Ca2LaTaO6 (space group R-3), at 10 GPa / r2SCAN / low-frequency dielectric constant: 32.5; vs measured: Ca(La0.5Ta0.5)O3 (alloy, perovskite, P21/c) at ambient pressure: static permittivity = 23 (ceramic, microwave frequency)
WPtSrO₆ (space group No. 149) / r2SCAN / low-frequency dielectric constant: 13.7
CaSb₂SnO₆ (space group No. 146), strained +2.25% in shear between [1-100] and [0001] / PBEsol / low-frequency dielectric constant: 10.4
LiCd2InTe4 (space group I-42m) / PBEsol (remark: doubtful) / low-frequency dielectric constant: 10.8
ZnCs₂F₄ (space group No. 139) / r2SCAN / low-frequency dielectric constant: 7.9
Pb3O4 (space group Pbam), +0.75% biaxial strain in the (100) plane / r2SCAN / low-frequency dielectric constant: 23.3; vs measured: unstrained Pb3O4 (P42/mbc): static permittivity = 17.8
Zn₃CdSeTe₃ (space group No. 38) / PBEsol (remark: doubtful) / low-frequency dielectric constant: 11.6
K₃ClBr₂ (space group No. 164) / PBEsol / low-frequency dielectric constant: 5.3